MnCoAlB2 in Amm2, (010) surface, 5.8 Å film; HSE; work function: 4.9 eV
Ga₇As₅Sb₂ in Cm, Te_Sb center (site 1 of 2), 1 out of 6; HSE (remark: doubtful); substitution energy: 0.4 eV
Al₇P₄As₃ in Cm; CAM-B3LYP; calculated widest gap near the Fermi level: 4.951 eV; calculated gap between filled and empty levels: 4.951 eV
RhMg₂ in Cmcm, neutral Oᵢ center, 36 atoms per supercell; r²SCAN; largest shift of a host atom: 0.275 Å
LiCsI₂ in P4/nmm, (100)-oriented surface, d_slab = 11.0 Å; PBEsol+SOC; electron affinity: 1.9 eV
TiNbSi2As2 in P4mm, neutral Si vacancy, 24-atom cell, from the pure elements; PBEsol+SOC; formation energy: 2.4 eV
LiEuPSe4 in Ama2; MS-B86bl; density of states within about 0.4 eV of the Fermi level: 1.228 states/eV per atom; spin polarisation near the Fermi level: 96.73 %; largest spin moment on one atom: 6.603 μB
L10 NiCu in P4/mmm, Co substituting for Ni, 1 in 16; r²SCAN; lattice constant a: 2.479 Å; lattice constant c: 3.567 Å; mean distance from the doped site to its 12 nearest neighbours: 2.500 Å; change in volume per atom: 0.607 %